| crystal | space group | case | theory | remark | result |
|---|---|---|---|---|---|
| NbWSn2Te8 | Pmm2, No. 25 | - | PET-OMat-S (machine-learned potential) | doubtful: it includes the strain energy of another functional's geometry | formation energy -0.06 eV/atom |
| Zn$_3$SeTe$_2$ | C222 | - | DFT (PBEsol) | - | elastic Debye temperature 255.6 K |
| Au$_8$TaHf$_3$ | Immm | - | SevenNet-0 (machine-learned potential) | - | volume 18.5 Å³/atom |
| Co$_2$MoTi$_3$ | P$\bar{3}$m1 | in the unit cell of Ti$_3$MoRh$_2$ | DFT (PBEsol) | doubtful | largest spin moment on one atom 0.525 μB |